DFT results

Calculations on Mn in place of Mo at the MoSi<sub>2</sub>(110) (tetragonal) / TaN(0001) (WC-type, Ta-terminated) coincidence interface (one solute atom per 0.71 nm², matched at 4:9 surface cells, rotated by 0.1°, TaN strained by 2.8% and 2.5%) with DFT-r2SCAN (remark: not checked against measurements; an idealized interface, with no sites tried inside the TaN) yield an E<sub>seg</sub>,min (from a substitutional site in bulk MoSi<sub>2</sub>, negative if bound) of -0.98 eV.

Calculations on MoSi<sub>2</sub> (C11b) (211) twin boundary with S on Si sites (one solute atom per 0.85 nm²) with DFT-PBEsol (remark: not checked against measurements) yield an E<sub>seg</sub>,min (from a substitutional site in bulk MoSi<sub>2</sub>, negative if bound) of -0.98 eV.

With DFT-r2SCAN, we obtain for Ru on the Mo site at the tetragonal MoSi<sub>2</sub>(110)‖β-Si<sub>3</sub>N<sub>4</sub>(0001) coincidence interface (substituting on the most open Mo site, one solute atom per 0.53 nm², matched at 3:1 surface cells, rotated by 29.9°, Si3N4 strained by 3.1% and 2.8%) (remark: not checked against measurements; an idealized interface, with no sites tried inside the Si3N4) a segregation energy from substitutional solution in the MoSi<sub>2</sub> bulk (negative when the solute is bound) of -2.24 eV.